Calculated properties

DFT-r2SCAN gives dissolved Na in TiN (Fm-3m) (rich limits set by the pure elements or spontaneous vacancies, ignoring other compounds) (remark: this method missed its lab check) an equilibrium activation energy for diffusion by the Ti vacancy mechanism, relative to its most stable site (Ti-rich limit) of 6.02 eV and a N-rich equilibrium activation enthalpy of diffusion via V_Ti, with its most stable site as the zero of energy of 3.80 eV.
PBEsol on r2SCAN geometries predicts that Co solute in titanium disilicide (TiSi2) (Fddd) (element-rich limits at μi = μi(pure element) or where a vacancy formation energy reaches zero, other compounds neglected) (remark: the same calculation in r2SCAN missed its lab check; this route is in doubt) has an equilibrium activation energy for diffusion by the Ti vacancy mechanism, relative to its most stable site (Ti-rich limit) of 9.02 eV, a Ti-rich equilibrium activation enthalpy of diffusion via V_Si, with its most stable site as the zero of energy of 2.17 eV, a Si-rich equilibrium activation enthalpy of diffusion via V_Ti, with its most stable site as the zero of energy of 5.93 eV and an equilibrium activation energy for diffusion by the Si vacancy mechanism, relative to its most stable site (Si-rich limit) of 5.11 eV.
optB86b-vdW on r2SCAN geometries gives Ag solute in pentatitanium trisilicide (Ti5Si3) (P63/mcm) (element-rich limits at μi = μi(pure element) or where a vacancy formation energy reaches zero, other compounds neglected) (remark: the same calculation in r2SCAN missed its lab check) an equilibrium activation energy for diffusion by the Ti vacancy mechanism, relative to its most stable site (Ti-rich limit) of 6.33 eV and a Si-rich equilibrium activation enthalpy of diffusion via V_Ti, with its most stable site as the zero of energy of 4.05 eV.